Formula & Symmetry & System & Functional & Remark & Result \\
\hline
hydroxylated m-ZrO$_2$($\bar{1}$11) with 4.5 × 10¹⁴ bridging OH/cm² & - & full inhibitor layer of 3-hexyne (bound by hexyne + H* → C6H11*), 1.33 nm² surface unit cell, packing density 3.0 molecules/nm² & rev-vdW-DF2//r²SCAN+rVV10 & r2SCAN+rVV10 missed its lab check on layers' densities and losses; sensitive to the site; this layer may not form & mean reaction energy per molecule -1.78 eV; reaction energy of putting back the most weakly held molecule -1.83 eV \\
the gas-phase reaction ZnCpMe → ZnMe + Cp & - & - & a collision-limit estimate on PBE0-D3(BJ) & not checked against measurements & log10 of an upper bound on the high-pressure rate constant in s⁻¹ (200 °C) -12.5; log10 of an upper bound on the high-pressure rate constant in s⁻¹ (300 °C) -6.9; log10 of an upper bound on the high-pressure rate constant in s⁻¹ (400 °C) -2.9 \\
molybdenum & No. 229 & bound vacancy–helium pair, nearest neighbors of He: 14 Mo & r2SCAN meta-GGA & not checked against measurements & binding energy of interstitial He to the vacancy (positive if they attract, without zero-point energy) 3.67 eV; binding energy of interstitial He to the vacancy (positive if they attract, with zero-point energy) 3.69 eV \\
the gas-phase reaction BCl(OiPr)2 → BCl(OiPr) + OiPr & - & - & a collision-limit estimate on ωB97M(2)//PBE0-D3(BJ) & not checked against measurements & log10 of an upper bound on the high-pressure rate constant in s⁻¹ (200 °C) -42.5; log10 of an upper bound on the high-pressure rate constant in s⁻¹ (300 °C) -31.4; log10 of an upper bound on the high-pressure rate constant in s⁻¹ (400 °C) -23.7 \\
amorphous 1:1:2 indium-gallium-zinc oxide & - & O atom (bonded to 1 Ga and 2 Zn; 3.27 Å from the defect) at interstitial H (charge +1; as a hydroxyl; nearest metals Ga at 2.4 Å, Ga at 2.6 Å, In at 2.8 Å, Zn at 3.1 Å and In at 3.3 Å) & LAK on r²SCAN geometries & such values missed their lab check; a learned potential made the glass & quadrupole coupling C_Q of ¹⁷O 4.65 MHz \\
aqueous-phase Si-C bond scission by acidic hydrolysis (H$_3$O⁺) in the Si(CH$_2$SiH$_3$)(OH)$_2$-CH$_2$SiH$_3$ cluster model of SiC or SiCO & - & 1 M etchant, +3 explicit H2O, direct reaction, no adduct formed & DLPNO-CCSD(T)/CBS//B3LYP-D4 plus ωB97M-V/SMD solvation & this method missed its lab check; a lower path may exist; probably too high, as the hydronium must stay beside the bond & Gibbs energy barrier at 25 °C (largest rise from the reactants or any minimum reached first) 164.7 kJ/mol; log10 of the Eyring rate per bond in s⁻¹ (25 °C, 1 mol/L of etchant) -16.1 \\
gaseous HfCl4(PMe3) & - & name: tetrachloro(trimethylphosphine)hafnium & ωB97M-V//ωB97X-D3(BJ) & - & Hf 5d share of the extra electron's orbital in the relaxed anion 63 %; Cl 3p share of the extra electron's orbital in the relaxed anion 11 %; Hf 6s share of the extra electron's orbital in the relaxed anion 8 %; share of the extra electron's orbital in the relaxed anion that lies outside the free atoms' occupied shells 12 %; root-mean-square radius of the extra electron's orbital in the relaxed anion 1.9 Å \\
intermediate in the aqueous oxidation of the Ge-Ge bond of Ge(OH)3-GeH3 (a cluster model of germanium) by HO2⁻ & - & 3 further explicit waters, etchant at 1 mol/L, multistep oxidation; at this point: adduct & B3LYP-D4/C-PCM & - & Ge-Ge distance (bond to the leaving group) 2.448 Å \\
an adlayer of CN on N/Ti-terminated TiN(100) & - & 1.07 nm² cell & r²SCAN+rVV10//rev-vdW-DF2 & not checked against measurements & mean formation energy per adsorbate (6.5 per nm², against CH4(g), NH3(g) and H2(g)) 2.97 eV; mean formation energy per adsorbate (8.4 per nm², against CH4(g), NH3(g) and H2(g)) 3.14 eV; mean formation energy per adsorbate (10.2 per nm², against CH4(g), NH3(g) and H2(g)) 3.48 eV; mean formation energy per adsorbate (11.2 per nm², against CH4(g), NH3(g) and H2(g)) 3.67 eV \\
the gas-phase reaction Sn(acnac)2 → Sn(acnac) + acnac & - & acnac: 4-methylamino-3-penten-2-onato & ωB97M(2)//PBE0-D3(BJ) & not checked against measurements & bond dissociation enthalpy at 298 K 335.6 kJ/mol \\
tungstenite (tungsten disulfide) & No. 194 & interstitial gold & HSE06 hybrid DFT & - & distance from the Au atom to its nearest neighbour, S (charge +1) 2.19 Å; distance from the Au atom to its nearest neighbour, S (charge 0) 2.54 Å; distance from the Au atom to its nearest neighbour, S (charge -1) 2.53 Å \\
Mg-substituted anatase TiO$_2$ with 1 Mg on the Ti sublattice and 1 vacancy on the O sublattice per 8 f.u. & - & T = 0 K, single domain, strain fixed at the zero-stress geometry, most favorable configuration found, SG Cm, ideal anatase cell axes, a ≤ b & DFT (PBEsol) & the same calculation in r2SCAN+rVV10 missed its lab check; the anatase cell is probably only metastable; seems to include a switch that may be irreversible; the cell is polar, so this may be a frozen ferroelectric's response & permittivity between fields of ±1 MV/cm (along b) 102; polarization induced by 1 MV/cm (along b, in the stiffer sense) 3.17 μC/cm²; energy density stored at 1 MV/cm (along b, in the stiffer sense) 1.48 J/cm³; polarization induced by 1 MV/cm (along b, in the softer sense) 14.62 μC/cm²; energy density stored at 1 MV/cm (along b, in the softer sense) 1.77 J/cm³ \\